First-principles data

We ran LDA on KNaAg2Te2 (#164) and found that its theoretical minimum direct energy gap is 0.256 eV. When Al5As3Sb2 (Imm2) (+3% biaxial strain in the (001) plane) is calculated with LDA, the theoretical minimum direct energy gap is 0.788 eV. We ran HISS+SOC on BeTe (#136) (under uniaxial strain of +2% in the [110] direction, other dimensions fixed) and found that its theoretical minimum direct energy gap is 2.979 eV. As measured, unstrained BeTe (F-43m) has a smallest direct gap of 4.1 eV (298 K). When Mg2BiSbO6 (R-3) is calculated with PBEsol+U+D3(BJ), the theoretical minimum direct energy gap is 3.034 eV. When In3AlAs2Sb2 (Cmm2) (+1% uniaxial strain along [010], other dimensions held) is calculated with CAM-B3LYP, the theoretical minimum direct energy gap is 2.683 eV. We ran DD-PBE0+SOC on MgZnSe2 (#160) and found that its theoretical minimum direct energy gap is 2.820 eV. We ran HSE06 on In3Ga2P4Sb (#8) and found that its theoretical minimum direct energy gap is 1.178 eV. When zincblende ZnS (under +6.75% shear between [110] and [001]) is calculated with LDA, the theoretical minimum direct energy gap is 1.809 eV. Measurements on unstrained ZnS (sphalerite, F-43m) find a band gap of 3.6 eV. We ran evGW0@r2SCAN on BeHg3S4 (#121) (+0.5% (001) biaxial strain) and found that its theoretical minimum direct energy gap is 1.375 eV. When TiSiC2 (#115) (at 15 gigapascals) is calculated with HSE06, the theoretical minimum direct energy gap is 1.514 eV. We ran HSE06 on Al6P5As (#21) (at 1 gigapascals) and found that its theoretical minimum direct energy gap is 2.213 eV. We ran r2SCAN on YAlV2O8 (#82) and found that its theoretical minimum direct energy gap is 2.463 eV.